Simulation summary

hexagonal close-packed Ru, (10-10) slab, d_slab = 4.7 Å
functional: PBE
WF: 4.91 eV
experimental value: work function = 4.6 eV (single crystal, (10-10) face, recommended from several methods)

TaW, (010) surface slab, parent-cubic {110} orientation, thickness of about 9 Å, with replacement of the outermost tantalum by titanium
functional: PBEsol
WF: 4.66 eV